Simulation summary

PBEsol+U run on AlB2-type yttrium disilicide (remark: without LO-TO splitting) finished: highest phonon wavenumber at q = 0 (without LO–TO splitting) = 418 cm-1
DFT-PBEsol run on ordered Sn0.3Ge0.3Si0.4 (R3m) (remark: without LO-TO splitting) finished: highest phonon wavenumber at q = 0 (without LO–TO splitting) = 404 cm-1